Relaxed structures from a DFT study of the aqueous cleavage of the Si-N bond of SiF3-N(SiH3)2 (a cluster model of silicon nitride) by F⁻; 4 further explicit waters

They can include metastable forms and fragments. Learned potentials proposed many of the starting structures.

The reactants' complex (4 F, 14 H, 1 N, 4 O and 3 Si atoms, charge -1, singlet), relaxed in B3LYP-D4 in a continuum of water:
26
pbc="F F F"
F -0.557 -2.385 0.698
Si -0.419 -2.145 -0.876
F -1.73 -2.656 -1.617
F 0.649 -3.3 -1.235
N 0.251 -0.702 -1.423
Si -0.668 0.583 -2.211
Si 1.999 -0.446 -1.353
F -1.579 1.142 1.755
O -0.099 -0.576 3.026
O -2.302 -0.503 -0.077
O 2.176 0.932 2.339
O 0.372 2.739 1.165
H -1.882 0.048 -2.859
H -0.984 1.708 -1.308
H 0.244 1.103 -3.265
H 2.548 -1.243 -0.234
H 2.65 -0.85 -2.622
H 2.229 0.998 -1.127
H -0.137 -1.366 2.465
H 1.471 0.311 2.629
H -3.135 -0.217 -0.477
H -2.07 0.175 0.624
H 0.423 2.803 0.2
H -0.698 0.077 2.565
H 1.662 1.629 1.873
H -0.412 2.143 1.346

The products' complex (4 F, 14 H, 1 N, 4 O and 3 Si atoms, charge -1, singlet), relaxed in B3LYP-D4 in a continuum of water:
26
pbc="F F F"
F 0.21 2.286 1.747
Si 0.896 0.961 2.431
F 0.883 0.872 4.068
F -0.643 0.212 2.415
N -1.892 0.246 -0.255
Si -1.048 1.339 -1.313
Si -3.467 -0.443 -0.503
F 2.376 1.768 2.496
O 3.3 0.104 -0.56
O 1.566 -0.233 1.505
O 1.857 -1.727 -2.02
O 0.048 -1.984 0.069
H -1.375 2.767 -1.061
H -1.455 1.004 -2.7
H 0.415 1.165 -1.164
H -4.581 0.49 -0.18
H -3.61 -1.642 0.358
H -3.583 -0.823 -1.932
H 4.178 -0.208 -0.295
H 2.742 0.033 0.255
H -0.671 -1.353 -0.143
H -1.63 0.342 0.736
H 2.429 -1.053 -1.574
H 1.457 -1.258 -2.768
H 0.641 -1.954 -0.72
H 0.957 -0.908 1.107

An intermediate (4 F, 14 H, 1 N, 4 O and 3 Si atoms, charge -1, singlet), relaxed in B3LYP-D4 in a continuum of water:
26
pbc="F F F"
F -0.746 0.504 1.086
Si 0.701 -0.205 0.747
F 0.508 0.297 -0.885
F 0.778 -0.76 2.346
N 2.208 0.639 0.881
Si 3.071 0.6 2.405
Si 2.837 1.514 -0.5
F 0.605 -1.766 0.233
O -1.871 -2.64 -1.015
O -1.54 -0.422 -2.658
O -3.846 0.676 -1.555
O -3.25 -0.883 0.649
H 2.297 1.204 3.517
H 4.305 1.408 2.239
H 3.491 -0.768 2.793
H 1.952 2.624 -0.929
H 4.131 2.117 -0.092
H 3.11 0.633 -1.661
H -0.81 -0.089 -2.102
H -1.01 -2.631 -0.562
H -2.339 0.056 -2.333
H -1.771 -1.935 -1.702
H -3.78 1.611 -1.309
H -3.717 0.178 -0.709
H -2.813 -1.589 0.113
H -2.502 -0.374 1.006

An intermediate (4 F, 14 H, 1 N, 4 O and 3 Si atoms, charge -1, singlet), relaxed in B3LYP-D4 in a continuum of water:
26
pbc="F F F"
F -0.334 0.106 -1.582
Si -0.697 1.232 -0.31
F -0.586 2.531 -1.391
F -2.347 1.038 -0.672
N 1.056 1.251 0.18
Si 2.232 0.576 -0.882
Si 1.495 2.022 1.657
F -1.112 2.254 0.986
O 1.019 -1.894 1.587
O -2.847 -2.014 0.107
O -0.984 -0.263 0.853
O -1.942 -1.872 -2.469
H 2.196 -0.912 -0.968
H 2.158 1.096 -2.273
H 3.592 0.918 -0.38
H 2.949 1.801 1.9
H 0.792 1.471 2.846
H 1.297 3.498 1.668
H 1.649 -2.001 0.856
H 1.548 -1.525 2.312
H -2.61 -2.077 -0.853
H -0.187 -0.806 1.1
H -1.707 -0.907 0.593
H -1.369 -1.107 -2.238
H -2.67 -2.894 0.473
H -2.589 -1.522 -3.1

An intermediate (4 F, 14 H, 1 N, 4 O and 3 Si atoms, charge -1, singlet), relaxed in B3LYP-D4 in a continuum of water:
26
pbc="F F F"
F 1.379 -2.651 -1.782
Si 0.42 -1.423 -1.133
F -0.367 -1.142 -2.621
F -0.783 -2.564 -0.726
N -0.845 -0.043 -0.317
Si -1.458 1.159 -1.504
Si -2.135 -0.773 0.705
F 1.098 -1.606 0.423
O 1.576 -0.17 -1.455
O 0.431 1.674 1.754
O 1.106 -0.752 3.009
O 2.579 1.808 0.03
H -1.982 2.301 -0.715
H -0.378 1.64 -2.381
H -2.572 0.556 -2.262
H -2.783 0.362 1.411
H -1.559 -1.679 1.712
H -3.149 -1.418 -0.15
H 2.216 1.076 -0.542
H 1.561 0.118 -2.377
H 1.232 1.818 1.197
H 0.663 0.903 2.317
H -0.27 0.512 0.352
H 0.355 -1.146 3.476
H 1.084 -1.154 2.115
H 2.583 2.593 -0.537

An intermediate (4 F, 14 H, 1 N, 4 O and 3 Si atoms, charge -1, singlet), relaxed in B3LYP-D4 in a continuum of water:
26
pbc="F F F"
F 0.849 -2.415 1.931
Si 0.776 -0.983 1.034
F -0.289 -0.367 2.114
F 2.355 -0.693 1.341
N 0.244 -1.781 -0.403
Si -0.583 -3.317 -0.265
Si 0.625 -1.156 -1.99
F -1.343 1.772 -0.139
O 0.762 0.632 0.169
O -0.34 3.965 0.918
O -3.114 -0.185 -0.389
O 2.081 2.715 1.049
H -1.549 -3.303 0.856
H -1.345 -3.527 -1.522
H 0.339 -4.468 -0.099
H -0.3 -0.092 -2.447
H 2.017 -0.654 -2.057
H 0.508 -2.293 -2.939
H -0.178 1.102 0.02
H -0.396 4.688 0.275
H 1.367 1.358 0.525
H -0.796 3.195 0.488
H -2.86 -0.663 -1.191
H -2.455 0.55 -0.317
H 1.266 3.281 1.063
H 2.357 2.638 1.976

An intermediate (4 F, 14 H, 1 N, 4 O and 3 Si atoms, charge -1, singlet), relaxed in B3LYP-D4 in a continuum of water:
26
pbc="F F F"
F -1.617 3.009 -0.035
Si -0.899 1.532 -0.123
F -2.306 0.921 -0.875
F 0.515 2.21 0.566
N -1.061 0.408 1.204
Si -2.338 -0.781 1.158
Si 0.05 0.504 2.545
F -0.593 -0.52 -3.115
O 2.482 -1.255 -0.208
O 2.611 1.087 -1.595
O -0.049 1.194 -1.541
O 0.386 -2.504 -1.474
H -3.699 -0.19 1.207
H -2.197 -1.638 2.363
H -2.246 -1.68 -0.019
H 1.448 0.163 2.172
H 0.049 1.826 3.217
H -0.374 -0.498 3.556
H 1.704 -1.709 -0.618
H 0.946 1.28 -1.519
H 2.183 -0.998 0.679
H 2.657 0.245 -1.072
H -0.394 0.243 -2.444
H 3.087 1.743 -1.062
H -0.338 -2.739 -0.873
H -0.009 -1.854 -2.094

An intermediate (4 F, 14 H, 1 N, 4 O and 3 Si atoms, charge -1, singlet), relaxed in B3LYP-D4 in a continuum of water:
26
pbc="F F F"
F -1.487 -1.937 -1.057
Si -0.644 -0.459 -0.84
F 0.064 1.143 -0.586
F -0.858 -0.063 -2.494
N 1.004 -1.18 -1.211
Si 1.542 -1.228 -2.841
Si 1.949 -1.745 0.106
F -2.208 0.306 -0.551
O -0.449 2.611 1.407
O -0.473 -0.77 0.889
O 0.2 0.71 2.924
O -2.952 2.167 1.164
H 0.662 -2.011 -3.754
H 1.738 0.109 -3.47
H 2.875 -1.895 -2.901
H 1.36 -2.885 0.864
H 2.332 -0.703 1.1
H 3.244 -2.264 -0.429
H -0.148 1.933 2.143
H -0.195 2.12 0.559
H -1.478 2.565 1.391
H -3.463 2.85 0.701
H -0.011 0.071 2.169
H 1.157 0.643 3.065
H -2.777 1.46 0.492
H -0.983 -1.545 1.16
